Simulation summary

We ran TM on tetragonal AgZn2MnS4 (I-42m) and found that its average DOS within approximately ±0.4 eV of the Fermi level is 0.279 states/eV per atom, its spin polarization ratio near the Fermi energy is 99.22 % and its largest local magnetic moment (spin contribution) is 3.731 μB. When the (10-11) surface of rhombohedral LaAg8Te6 (R-3) (12.6 Å thick layer) is calculated with HSE, the average DOS within approximately ±0.2 eV of the Fermi level is 0.291 states/eV per atom. When P substituting for C in Ta3AlC2 (P63/mmc) (1 in 16) is calculated with r²SCAN, the average DOS within approximately ±0.4 eV of the Fermi level is 0.223 states/eV per atom. When SrAu3Sn3 (Pmmn) is calculated with SevenNet-0 (machine-learned potential) (remark: doubtful: it relaxed to a cell whose proportions differ from the given one's by over 8%), the volume per atom is 25.2 Å3/atom. We ran DFT-LDA on the (110) surface of YSc4 (I4/m) (10.4 Å film) and found that its average DOS within approximately ±0.2 eV of the Fermi level is 2.154 states/eV per atom. We ran BEEF-vdW on a sheet of WMoS4 (Cmm2) (2 layers) and found that its electron affinity χ is 4.43 eV. When hexagonal Mg3CuAl3Ge2 (P-62m) is calculated with PET-OMat-S (machine-learned potential), the volume per atom is 17.7 Å3/atom. We ran DFT-LDA on a neutral Hf vacancy (site 1 of 2) in monoclinic ScHf2ZrN4 (P2/m) (supercell of 32 atoms) and found that its average DOS within approximately ±0.4 eV of the Fermi level is 0.238 states/eV per atom. We ran r²SCAN on BaCuCrTe3 (P21/m) and found that its volume per atom is 28.9 Å3/atom. We ran PET-OMat-S (machine-learned potential) on Ni3CoPt2 (Pm) and found that its volume per atom is 12.6 Å3/atom. We ran r²SCAN on substitutional Na on the Mg site in ilmenite-type MgTiO3 (1-in-8 replacement) and found that its total magnetization of the cell is 1 μB and its largest local magnetic moment (spin contribution) is 0.108 μB. We ran GGA-PBEsol on substitutional F on the C site (9-fold site) in hexagonal TiCrC (P-62m) (1-in-9 replacement) and found that its average DOS within approximately ±0.4 eV of the Fermi level is 0.859 states/eV per atom, its total magnetization of the cell is 0.001 μB and its largest local magnetic moment (spin contribution) is 0.000 μB. We ran mBEEF on a (110) film of ScIrGa2 (about 8 Å thick, orientation given in the ordered crystal's axes, with magnesium in place of the outermost scandium) and found that its average DOS within approximately ±0.2 eV of the Fermi level is 0.381 states/eV per atom. We ran GGA-PBEsol on orthorhombic BeCd4Te5 (Imm2) and found that its orientationally averaged effective hole mass (harmonic average) is 0.201 m_e, its G_Hill is 16.89 GPa, its polycrystalline Young's modulus (Hill) is 44.88 GPa, its Poisson's ratio (Voigt–Reuss–Hill average) is 0.329 and its polycrystalline P-wave velocity is 3.376 km/s. When trigonal TiNbMn4 (P-3m1) is calculated with r²SCAN (remark: doubtful: the cells may be in different spin or electronic states, so their differences needn't come from the stated change), the average DOS within approximately ±0.4 eV of the Fermi level is 1.321 states/eV per atom, the G_Hill is 51.64 GPa, the polycrystalline Young's modulus (Hill) is 145.0 GPa, the elastic stiffness coefficient c11 is 318.8 GPa, the elastic stiffness coefficient c12 is 243.2 GPa and the elastic stiffness coefficient c13 is 188.0 GPa. We ran r²SCAN+D4 on a neutral Li vacancy (site 1 of 2) in Li2TlAlSe4 (I-4) (32-atom cell) and found that its total magnetization of the cell is 1 μB and its largest local magnetic moment (spin contribution) is 0.129 μB. We ran r²SCAN on Ru substituting for Rh (site 2 of 2) in Rh4CuAl5 (P4/mmm) (1 in 16) and found that its lattice parameter along the a axis is 2.966 Å, its c-axis length is 14.95 Å, its average bond length at the dopant site (8 nearest neighbors) is 2.553 Å and its relative change in mean atomic volume is -0.060 %. When a neutral O interstitial in trigonal Rb2LiAlH6 (P-3m1) (60-atom cell, μi = μi(pure element)) is calculated with r²SCAN, the formation energy is -3.78 eV. When the (001) surface of tetragonal CoAg2Cu2 (I4/mmm) (9.0 Å thick layer) is calculated with GGA-PBEsol, the magnetic moment per atom is 0.33 μB per atom. When tetragonal Sc2Ni2In (P4/mbm) is calculated with r²SCAN, the volume per atom is 16.9 Å3/atom. When Li substituting for Cd (3-fold site) in Cd2InSbO6 (R3) (1 in 6) is calculated with M05-2X, the theoretical widest band gap in the vicinity of the Fermi level is 4.164 eV, the theoretical E_LUMO − E_HOMO is 0.000 eV, the total magnetization of the cell is 1 μB and the largest local magnetic moment (spin contribution) is 0.248 μB. When a neutral Si vacancy (site 3 of 9) in rhombohedral SnGe4Si9 (R3m) (42-atom cell, μi = μi(pure element)) is calculated with r²SCAN (remark: doubtful: a label or description may not fit the structure that was computed), the formation energy is 3.83 eV. We ran GGA-PBEsol on substitutional As on the Ge site in tetragonal FrAlGe (P4/nmm) (1-in-8 replacement) and found that its energy of substitution is -0.73 eV. When tetragonal RhAg8 (I4/mmm) is calculated with MACE-MPA-0 (machine-learned potential), the volume per atom is 17.5 Å3/atom. We ran GGA-PBEsol on monoclinic K2PdZnCdCl8 (Cm) and found that its E_form is -1.26 eV atom⁻¹. We ran MS-B86bl on the (100) surface of tetragonal Nb8Sn (I4/mmm) (9.8 Å thick layer) and found that its work function Φ is 3.67 eV. When the (010) surface of orthorhombic ordered Sc0.8Ga0.2N (Immm) (8.9 Å thick layer) is calculated with HSE, the mean nearest-neighbor separation is 2.166 Å, the distance between the top and bottom atomic planes of the slab is 6.760 Å and the separation of the closest pair of atoms is 2.126 Å. We ran GGA-PBEsol on the (001) surface of orthorhombic TlO4Br (Pnma) (7.6 Å thick layer) and found that its electron affinity χ is 4.59 eV. We ran MEAM (force field) on tetragonal Ca4Mg (I4/m) and found that its volume per atom is 38.1 Å3/atom. We ran EAM (force field) on monoclinic FePtCuNi2 (Pm) and found that its volume per atom is 11.9 Å3/atom. We ran GGA-PBEsol on orthorhombic Cd2Hg2SSe3 (Amm2) and found that its E_form is -0.40 eV atom⁻¹. We ran GGA-PBEsol on a neutral Au-on-Ga antisite (4-fold site) in CaAuZnGa2 (Imm2) (25-atom cell, from the pure elements) and found that its formation energy is 0.05 eV.